Computed values

According to LAK on r2SCAN geometries, a Ga atom (bonded to 4 O; 3.32 Å from the defect) at an O vacancy holding one H (charge +1; as H on metal; the missing O was bonded to 2 Ga and 1 Zn; nearest metals Ga at 1.8 Å, Ga at 2.7 Å, Zn at 3.0 Å, Zn at 3.5 Å and Ga at 3.6 Å) in non-crystalline Ga-Zn oxide of metal composition Ga:Zn = 1:1 (remark: such values missed their lab check; a learned potential made the glass) has a ⁷¹Ga quadrupolar coupling constant C_Q of 26.8 MHz.